Calculated properties

non-SCC DFTB (tight binding) predicts that high quartz (SiO2) (-1% biaxial strain parallel to (11-20)) has a strain energy E_s of 1.754 meV/atom and a ⟨σ_∥⟩ (tension positive) of -2.158 GPa.

PBEsol gives PdNiAgIn2 (P3m1) (+0.75% biaxial strain parallel to (0001)) a mean atomic volume of 17.9 Å3/atom.

Experiment gives As2O3 (Fd-3m) a band gap of 4.0 eV (senarmontite type). HSE06@PBE predicts that arsenolite (As2O3) has a theoretical direct gap E_g,dir of 5.484 eV.

PET-OMat-S (machine-learned potential) gives an ultrathin sheet of HfTiSe4 (at the lattice parameters of HfZrSe4) a min. optical phonon freq. at Γ (imag. as negative) of -116.1 cm-1.

GFN1-xTB (tight binding) predicts that a sheet of WMoS4 (+1% uniaxial strain along a shortest lattice vector) has a strain energy E_s of 0.888 meV/atom and a σ_2D (uniaxial, tensile positive) of 0.922 N/m.

PBEsol gives HgZn2S2Se (P3m1) a mean atomic volume of 22.3 Å3/atom.

LDA predicts that CO2 (P6_222) (under 3 GPa) has an electron effective mass m* of 1.14 mₑ.

LAK predicts that WMoS3Te (P3m1) (-1.5% biaxial strain in the (0001) plane) has a theoretical direct gap E_g,dir of 1.029 eV.